When ordered Ba<sub>0.25</sub>Sr<sub>0.75</sub>O (Cmmm) is calculated with r2SCAN, the position of the strongest Raman peak is 442 cm-1, the area percentage of the strongest Raman peak is 58, the absolute Raman efficiency of the dominant peak is 8.2 ×10⁻⁹ per cm per sr, the Raman efficiency (total) is 14 ×10⁻⁹ per cm per sr and the average electronic dielectric constant is 3.63. When ZnSiF<sub>6</sub> (R-3) is calculated with r2SCAN, the Zn root mean square displacement (1D RMSD) at 298 K is 0.087 Å, the Si root mean square displacement (1D RMSD) at 298 K is 0.077 Å and the F root mean square displacement (1D RMSD) at 298 K is 0.105 Å. When electrons in the conduction band of barium indium fluoride (BaIn<sub>2</sub>F<sub>8</sub>) (C2/m) is calculated with r2SCAN + spin-orbit coupling, the thermopower at 600 K for a doping level of 1e+18 cm⁻³ is -491 μV K⁻¹, the thermopower at 600 K for a doping level of 1e+19 cm⁻³ is -296 μV K⁻¹ and the thermopower at 600 K for a doping level of 1e+20 cm⁻³ is -122 μV K⁻¹. We ran r2SCAN + spin-orbit coupling on p-type carriers in ordered Ga<sub>0.25</sub>Al<sub>0.75</sub>N (Pm) and found that its thermopower at 600 K for a doping level of 1e+18 cm⁻³ is 750 μV K⁻¹, its thermopower at 600 K for a doping level of 1e+19 cm⁻³ is 552 μV K⁻¹, its thermopower at 600 K for a doping level of 1e+20 cm⁻³ is 356 μV K⁻¹ and its thermopower at 600 K for a doping level of 1e+21 cm⁻³ is 177 μV K⁻¹.